Computed values

| crystal | space group | functional | bulk modulus [GPa] |
|---|---|---|---|
| RbHgI3 | P21/c | r2SCAN+rVV10 | 12 |
| NaLaMgTeO6 | P21 | r2SCAN | 129 |